Simulation summary

* thenardite (Na$_{2}$SO$_{4}$), at 300 kelvin: r2SCAN heat-carrier mean free path (median) 6.5 nm, median group velocity v$_{g}$ of the heat carriers 2.5 km s⁻¹, median relaxation time of heat-carrying phonons 2.5 ps
* μ-phase Ta$_{7}$Fe$_{6}$: r2SCAN with spin–orbit coupling magnetic anisotropy constant K 0.82 MJ/m³, E$_{MAE}$ 0.17 meV per magnetic atom
* SnHfK2Te4 (P2/m): r2SCAN+rVV10 shifted to the HSE06 gap direct optical absorption coefficient α at λ = 589 nm 39 per μm
* Mn$_{2}$Ni$_{3}$Ga (#164): r2SCAN with spin–orbit coupling local orbital moment on Mn for spin quantisation along the c axis 0.015 μB, orbital magnetic moment of manganese with spins along the a axis 0.014 μB
* In$_{4}$P$_{6}$N$_{12}$S (#8): r2SCAN polaron effective mass m$_{p}$* (holes) 3.0 mₑ
* Ni2IrGa (P4/mmm): r2SCAN with spin–orbit coupling local orbital moment on Ni for spin quantisation along the c axis 0.028 μB, orbital magnetic moment of nickel with spins along the a axis 0.010 μB, orbital magnetic moment of iridium with spins along the a axis 0.022 μB
* Cu$_{2}$CdIn$_{2}$Se$_{5}$ (#8): r2SCAN+rVV10 rms displacement of In along the a axis at 298 K 0.116 angstrom, rms displacement of In along the b axis at 298 K 0.118 angstrom, rms vibrational amplitude of indium in the c direction at 298 K 0.122 angstrom, rms displacement of Se along the a axis at 298 K 0.115 angstrom, rms displacement of Se along the b axis at 298 K 0.117 angstrom, rms vibrational amplitude of selenium in the c direction at 298 K 0.115 angstrom
* In(NO$_{3}$)$_{3}$ (#9): r2SCAN rms atomic displacement of indium per Cartesian direction at 298 K 0.125 angstrom, rms atomic displacement of nitrogen per Cartesian direction at 298 K 0.152 angstrom, rms atomic displacement of oxygen per Cartesian direction at 298 K 0.178 angstrom
* HgCd$_{2}$Te$_{2}$Se (#36): r2SCAN+rVV10 rms displacement of Hg along the a axis at 298 K 0.193 angstrom, rms displacement of Hg along the b axis at 298 K 0.200 angstrom, rms vibrational amplitude of mercury in the c direction at 298 K 0.194 angstrom, rms displacement of Cd along the a axis at 298 K 0.160 angstrom, rms displacement of Cd along the b axis at 298 K 0.164 angstrom, rms vibrational amplitude of cadmium in the c direction at 298 K 0.165 angstrom
* ordered Hg$_{0.5}$Cd$_{0.5}$S (#122): r2SCAN+rVV10 V$_{zz}$(Hg) 0.23 ×10²¹ V/m², mercury electric field gradient (EFG) asymmetry parameter 0.00, magnitude of the Hg quadrupole coupling constant 2.12 MHz, highest zero-field quadrupole resonance frequency of the Hg nuclei 1.06 MHz
* AgBiS$_{2}$ (#166), H interstitial: HSE06 (−/+) CTL above the VBM 0.92 eV, (−/+) CTL below the CBM 0.18 eV
* beta-MnO2 (P42/mnm), at 600 K: r2SCAN+U median relaxation time of heat-carrying phonons 4.5 ps